formula, space group, functional, result
TaRuIrZn, F-43m, r2SCAN meta-GGA, average Bader volume of Ta 12.1 Å3; average Bader volume of Ru 16.5 Å3; average Bader volume of Ir 19.5 Å3; average Bader volume of Zn 10.5 Å3
Sc6Sb3AsSe2, C2/m, r2SCAN meta-GGA, average Bader volume of Sc 11.8 Å3; average Bader volume of Sb 36.6 Å3; average Bader volume of As 31.9 Å3; average Bader volume of Se 30.9 Å3
Na4NpSe5, I4/m, r2SCAN+rVV10, average Bader volume of Na 9.3 Å3; average Bader volume of Np 19.2 Å3; average Bader volume of Se 38.0 Å3
RhPd3B2, C2/m, r2SCAN meta-GGA, average Bader volume of Rh 14.9 Å3; average Bader volume of Pd 15.6 Å3; average Bader volume of B 6.6 Å3
Y3TeO7, Cmcm, r2SCAN meta-GGA, average Bader volume of Y 12.6 Å3; average Bader volume of Te 11.1 Å3; average Bader volume of O 14.4 Å3
PdPtZn3Sn2, P6_3/mmc, r2SCAN meta-GGA, average Bader volume of Pd 20.6 Å3; average Bader volume of Pt 21.8 Å3; average Bader volume of Zn 13.7 Å3; average Bader volume of Sn 21.8 Å3
Pt3Pb2Se2, Cmcm, r2SCAN meta-GGA, average Bader volume of Pt 21.9 Å3; average Bader volume of Pb 23.7 Å3; average Bader volume of Se 24.1 Å3
NiCrAsO6, P4_2nm, r2SCAN+U, average Bader volume of Ni 7.6 Å3; average Bader volume of Cr 6.6 Å3; average Bader volume of As 5.9 Å3; average Bader volume of O 10.6 Å3
Sc2MgIn2, P4/mbm, r2SCAN meta-GGA, average Bader volume of Sc 14.2 Å3; average Bader volume of Mg 10.5 Å3; average Bader volume of In 39.2 Å3
Hf2ZrN, Cmmm, r2SCAN meta-GGA, average Bader volume of Hf 20.4 Å3; average Bader volume of Zr 17.8 Å3; average Bader volume of N 12.1 Å3
Ge3Sb2O9, P6_3/m, r2SCAN+rVV10, average Bader volume of Ge 7.9 Å3; average Bader volume of Sb 18.7 Å3; average Bader volume of O 15.8 Å3
ScHfSb2, R-3m, r2SCAN meta-GGA, average Bader volume of Sc 12.3 Å3; average Bader volume of Hf 16.2 Å3; average Bader volume of Sb 35.3 Å3
Ti2Co2Ag, P4/mbm, r2SCAN meta-GGA, average Bader volume of Ti 9.9 Å3; average Bader volume of Co 15.5 Å3; average Bader volume of Ag 18.5 Å3
Li2SrCl4, I-42d, r2SCAN meta-GGA, average Bader volume of Li 3.8 Å3; average Bader volume of Sr 18.4 Å3; average Bader volume of Cl 34.1 Å3
Ta3NiC, Cmcm, r2SCAN meta-GGA, average Bader volume of Ta 14.2 Å3; average Bader volume of Ni 16.0 Å3; average Bader volume of C 11.2 Å3
FeNiSb4, P2/m, r2SCAN meta-GGA, average Bader volume of Fe 13.2 Å3; average Bader volume of Ni 13.8 Å3; average Bader volume of Sb 24.4 Å3
Mg3PdZn2, P4/mmm, r2SCAN meta-GGA, average Bader volume of Mg 6.0 Å3; average Bader volume of Pd 27.9 Å3; average Bader volume of Zn 27.1 Å3
BiTeAt, P3m1, r2SCAN+rVV10, average Bader volume of Bi 27.3 Å3; average Bader volume of Te 43.0 Å3; average Bader volume of At 47.9 Å3
NbAuAl, P-6m2, r2SCAN meta-GGA, average Bader volume of Nb 15.6 Å3; average Bader volume of Au 25.2 Å3; average Bader volume of Al 9.8 Å3
RbCaIBr2, P4mm, r2SCAN+rVV10, average Bader volume of Rb 32.0 Å3; average Bader volume of Ca 13.5 Å3; average Bader volume of I 58.0 Å3; average Bader volume of Br 43.1 Å3
ZnScInTe3, Cmcm, r2SCAN+rVV10, average Bader volume of Zn 15.2 Å3; average Bader volume of Sc 12.0 Å3; average Bader volume of In 28.1 Å3; average Bader volume of Te 39.0 Å3
CsPdI2Br6, C2, r2SCAN+rVV10, average Bader volume of Cs 41.2 Å3; average Bader volume of Pd 15.7 Å3; average Bader volume of I 45.9 Å3; average Bader volume of Br 36.1 Å3
Y3Ir2Sn4, C2/m, r2SCAN meta-GGA, average Bader volume of Y 16.9 Å3; average Bader volume of Ir 24.8 Å3; average Bader volume of Sn 28.0 Å3
topaz (Al2SiO4F2), -, r2SCAN meta-GGA, average Bader volume of Al 3.1 Å3; average Bader volume of Si 2.8 Å3; average Bader volume of O 13.3 Å3; average Bader volume of F 11.7 Å3